{"compound": "triclinic Ga₁₁O₁₅N", "space_group": "P1", "method": "DFT-r2SCAN", "gap slope with pressure [meV/GPa]": 36.4, "calculated gap slope with log volume [eV]": -7.17, "hydrostatic bulk modulus [GPa]": 197}